{"formula": "ordered GaP0.25As0.75", "sg": "No. 25", "case": "neutral Ga self-interstitial, 32-atom cell, μi = μi(pure element)", "xc": "PBE+D3(BJ)", "remark": "doubtful: it includes the strain energy of another functional's geometry", "formation energy [eV]": 3.02}
{"formula": "ferroelectric lithium niobate", "sg": "No. 161", "case": "neutral missing Nb atom, 40-atom cell, μi = μi(pure element)", "xc": "PBE", "remark": "doubtful: it includes the strain energy of another functional's geometry", "formation energy [eV]": 16.90}